DFT results

crystal & case & theory & remark & result \\
\hline
initially bare Si(100), with buckled dimers (p(2×2)), then modified (added F: 1.7 per nm²) & recoil ejection of SiF from the surface, kick along the outward normal to the group SiF as a whole, which has 3 Si-Si bonds to the surface and whose Si lies 1.51 Å below the highest atom, 1.18 nm² cell at 0 K & RPBE on r2SCAN geometries & the same calculation in r2SCAN missed its lab check on differences between elements' cohesive energies & frozen-atom removal energy (to take neutral SiF far away with every atom frozen) 5.18 eV \\
α-cristobalite SiO2(101) with 4.9 Si-H per nm² & recoil ejection of SiH from the surface, recoil group: whole SiH, direction: outward normal, Si-O bonds to surface: 3, depth of group's Si below highest atom: 1.35 Å, cell: 1.63 nm², temperature: 0 K & PBEsol on r2SCAN geometries & not checked against measurements & frozen-atom removal energy (to take neutral SiH far away with every atom frozen) 16.53 eV \\
Si0.5Ge0.5(100), with OH on each dimer's Si and H on its Ge, on alternate sides of the row & recoil ejection of OH from the surface, OH recoiling as a unit along the outward normal, bound to the surface by 1 O–Si bond, its O initially 0.57 Å below the uppermost atom, 1.22 nm² supercell at 0 K & r2SCAN & not checked against measurements & frozen-atom removal energy (to take neutral OH far away with every atom frozen) 4.72 eV \\
β-Si3N4(0001) with 6.0 NH2 and 6.0 NH per nm², then modified (added HCl: 2.7 per nm²) & recoil ejection of NH4 from the surface, kick along the outward normal to the group NH4 as a whole, which has no covalent bonds to the surface and whose N lies 1.01 Å below the highest atom, 1.50 nm² cell at 0 K & RPBE on r2SCAN geometries & not checked against measurements; it's an ion on the surface but leaves neutral, so this includes moving an electron & frozen-atom removal energy (to take neutral NH4 far away with every atom frozen) 4.99 eV \\